Computed values

O interstitial in amorphous In-Ga-Zn-O (In:Ga:Zn = 3:1:1), at a site where it rests at charge 0 as a peroxide ion, with O bonded to Zn at 1.99 Å, In at 2.18 Å, and O bonded to In at 2.15 Å, In at 2.24 Å, In at 2.64 Å by HSE06 (remark: a learned potential made the glass; not checked against measurements, and a related check on crystals missed; a single hole may be bound too weakly; one site in one model; includes a lasting rearrangement of the glass) => effective correlation energy U -1.08 eV
W_Hf near the a-HfO$_2$/monolayer WS$_2$ interface, 2.3 Å into the amorphous HfO2 from interface 1, at a site bonded to 6 O by HISS (remark: one site in one model; not converged with the cell's size; the same calculation in HSE06 missed its lab check) => effective correlation energy U (charge +1) 0.53 eV